Simulation summary

Within r2SCAN, CoCuNbRh (F-43m, No. 216) is found to have a mean spins by Hirshfeld partitioning (Co) of 1.31 μB.

Within r2SCAN, the 197Au Mössbauer spectrum of CaMg2Au4 (I4/mmm) is found to have a Mössbauer quadrupole splitting of gold of 1.57 mm/s, a main component Vzz of the EFG tensor at Au of 14.5 ×10²¹ V/m² and an electric field gradient asymmetry η at the gold nucleus of 0.37.

AuSi2Sr3 (Pnma, No. 62) was studied in r2SCAN, where its main component Vzz of the EFG tensor at Au equals 48.0 ×10²¹ V/m², its electric field gradient asymmetry η at the gold nucleus equals 0.04, its abs(CQ) for Au equals 635 MHz and its highest ν_NQR(Au) equals 317 MHz.

GaIrPdTi (I-4m2, No. 119) was studied in r2SCAN, where its main component Vzz of the EFG tensor at Ir equals -8.04 ×10²¹ V/m² and its electric field gradient asymmetry η at the iridium nucleus equals 0.00.